Computed values

Ti3SbN (space group Cmcm, No. 63) | r²SCAN | mean atoms-in-molecules (AIM) basin volume for Ti 11.3 Å3 | mean atoms-in-molecules (AIM) basin volume for Sb 28.3 Å3 | mean atoms-in-molecules (AIM) basin volume for N 12.1 Å3
vanadium fluoride V6F13 (space group P-1, No. 2) | r²SCAN+U | mean atoms-in-molecules (AIM) basin volume for V 10.0 Å3 | mean atoms-in-molecules (AIM) basin volume for F 14.3 Å3
C2H8CuMoN2O4 (space group P21/c, No. 14) | r²SCAN+rVV10 | mean atoms-in-molecules (AIM) basin volume for N 11.8 Å3 | mean atoms-in-molecules (AIM) basin volume for H 4.6 Å3 | mean atoms-in-molecules (AIM) basin volume for Cu 9.7 Å3 | mean atoms-in-molecules (AIM) basin volume for Mo 11.3 Å3 | mean atoms-in-molecules (AIM) basin volume for C 7.5 Å3 | mean atoms-in-molecules (AIM) basin volume for O 16.8 Å3
holmium iridium boride HoIr3B2 (space group P6/mmm, No. 191) | r²SCAN | mean atoms-in-molecules (AIM) basin volume for Ho 14.2 Å3 | mean atoms-in-molecules (AIM) basin volume for Ir 17.2 Å3 | mean atoms-in-molecules (AIM) basin volume for B 6.9 Å3
silver nickel ruthenium fluoride AgNiRuF6 (space group P-31c, No. 163) | r²SCAN+U | mean atoms-in-molecules (AIM) basin volume for Ag 20.2 Å3 | mean atoms-in-molecules (AIM) basin volume for Ni 9.0 Å3 | mean atoms-in-molecules (AIM) basin volume for Ru 12.5 Å3 | mean atoms-in-molecules (AIM) basin volume for F 14.0 Å3
barium palladium copper antimonide BaPdCuSb2 (space group P4/nmm, No. 129) | r²SCAN | mean atoms-in-molecules (AIM) basin volume for Ba 26.1 Å3 | mean atoms-in-molecules (AIM) basin volume for Pd 22.3 Å3 | mean atoms-in-molecules (AIM) basin volume for Cu 16.9 Å3 | mean atoms-in-molecules (AIM) basin volume for Sb 27.8 Å3
BaPtGa3 intermetallic (space group Cmcm, No. 63) | r²SCAN | mean atoms-in-molecules (AIM) basin volume for Ba 24.7 Å3 | mean atoms-in-molecules (AIM) basin volume for Pt 26.7 Å3 | mean atoms-in-molecules (AIM) basin volume for Ga 19.0 Å3
In4SbS8 (space group Cm, No. 8) | r²SCAN+rVV10 | mean atoms-in-molecules (AIM) basin volume for In 17.1 Å3 | mean atoms-in-molecules (AIM) basin volume for Sb 21.4 Å3 | mean atoms-in-molecules (AIM) basin volume for S 29.0 Å3
Ca2Zn4Ga3Si (space group P-4m2) | r²SCAN | mean atoms-in-molecules (AIM) basin volume for Ca 14.2 Å3 | mean atoms-in-molecules (AIM) basin volume for Zn 18.0 Å3 | mean atoms-in-molecules (AIM) basin volume for Ga 21.0 Å3 | mean atoms-in-molecules (AIM) basin volume for Si 21.8 Å3
YZnGa intermetallic (space group P63/mmc, No. 194) | r²SCAN | mean atoms-in-molecules (AIM) basin volume for Y 16.4 Å3 | mean atoms-in-molecules (AIM) basin volume for Zn 19.7 Å3 | mean atoms-in-molecules (AIM) basin volume for Ga 24.2 Å3
scandium selenide Sc3Se2 (space group R-3m, No. 166) | r²SCAN | mean atoms-in-molecules (AIM) basin volume for Sc 17.4 Å3 | mean atoms-in-molecules (AIM) basin volume for Se 28.5 Å3
thallium hexachlorostannate (space group Fm-3m, No. 225) | r²SCAN+rVV10 | mean atoms-in-molecules (AIM) basin volume for Tl 30.2 Å3 | mean atoms-in-molecules (AIM) basin volume for Sn 12.1 Å3 | mean atoms-in-molecules (AIM) basin volume for Cl 28.0 Å3
Sr3In2Ga2 intermetallic (space group C2/m, No. 12) | r²SCAN | mean atoms-in-molecules (AIM) basin volume for Sr 22.5 Å3 | mean atoms-in-molecules (AIM) basin volume for In 45.1 Å3 | mean atoms-in-molecules (AIM) basin volume for Ga 30.0 Å3
manganese nickel germanide MnNi3Ge2 (space group P63/mmc, No. 194) | r²SCAN | mean atoms-in-molecules (AIM) basin volume for Mn 10.8 Å3 | mean atoms-in-molecules (AIM) basin volume for Ni 11.8 Å3 | mean atoms-in-molecules (AIM) basin volume for Ge 14.1 Å3
calcium cobalt ruthenium boride Ca2CoRu3B4 (space group P-4m2, No. 115) | r²SCAN | mean atoms-in-molecules (AIM) basin volume for Ca 13.9 Å3 | mean atoms-in-molecules (AIM) basin volume for Co 14.1 Å3 | mean atoms-in-molecules (AIM) basin volume for Ru 19.0 Å3 | mean atoms-in-molecules (AIM) basin volume for B 12.3 Å3
yttrium palladium silicide YPd2Si (space group Pnma, No. 62) | r²SCAN | mean atoms-in-molecules (AIM) basin volume for Y 14.7 Å3 | mean atoms-in-molecules (AIM) basin volume for Pd 20.2 Å3 | mean atoms-in-molecules (AIM) basin volume for Si 14.9 Å3
magnesium cobalt hydride (space group P4/nmm, No. 129) | r²SCAN | mean atoms-in-molecules (AIM) basin volume for Mg 5.6 Å3 | mean atoms-in-molecules (AIM) basin volume for Co 15.3 Å3 | mean atoms-in-molecules (AIM) basin volume for H 7.4 Å3
erbium iron phosphide Er2Fe12P7 (space group Pm, No. 6) | r²SCAN | mean atoms-in-molecules (AIM) basin volume for Er 13.8 Å3 | mean atoms-in-molecules (AIM) basin volume for Fe 10.7 Å3 | mean atoms-in-molecules (AIM) basin volume for P 15.7 Å3
Ra2H2Po (space group I4/mmm, No. 139) | r²SCAN+rVV10 | mean atoms-in-molecules (AIM) basin volume for Ra 32.8 Å3 | mean atoms-in-molecules (AIM) basin volume for H 14.3 Å3 | mean atoms-in-molecules (AIM) basin volume for Po 55.5 Å3
Mg2GaSbN4 (space group Pmn21, No. 31) | r²SCAN | mean atoms-in-molecules (AIM) basin volume for Mg 5.3 Å3 | mean atoms-in-molecules (AIM) basin volume for Ga 9.7 Å3 | mean atoms-in-molecules (AIM) basin volume for Sb 13.6 Å3 | mean atoms-in-molecules (AIM) basin volume for N 17.2 Å3
Zn2CrSbO6 (space group P21/m, No. 11) | r²SCAN+U | mean atoms-in-molecules (AIM) basin volume for Zn 9.1 Å3 | mean atoms-in-molecules (AIM) basin volume for Cr 7.8 Å3 | mean atoms-in-molecules (AIM) basin volume for Sb 8.7 Å3 | mean atoms-in-molecules (AIM) basin volume for O 11.3 Å3
RbNa3Ca4Br12 (space group Im-3) | r²SCAN+rVV10 | mean atoms-in-molecules (AIM) basin volume for Rb 30.3 Å3 | mean atoms-in-molecules (AIM) basin volume for Na 11.1 Å3 | mean atoms-in-molecules (AIM) basin volume for Ca 13.5 Å3 | mean atoms-in-molecules (AIM) basin volume for Br 42.5 Å3
strontium copper nitride Sr3CuN2 (space group C2/c, No. 15) | r²SCAN | mean atoms-in-molecules (AIM) basin volume for Sr 23.4 Å3 | mean atoms-in-molecules (AIM) basin volume for Cu 21.6 Å3 | mean atoms-in-molecules (AIM) basin volume for N 20.0 Å3
C5H9N2O8Y (space group C2221, No. 20) | r²SCAN+rVV10 | mean atoms-in-molecules (AIM) basin volume for N 17.5 Å3 | mean atoms-in-molecules (AIM) basin volume for H 4.6 Å3 | mean atoms-in-molecules (AIM) basin volume for Y 12.0 Å3 | mean atoms-in-molecules (AIM) basin volume for C 6.5 Å3 | mean atoms-in-molecules (AIM) basin volume for O 15.5 Å3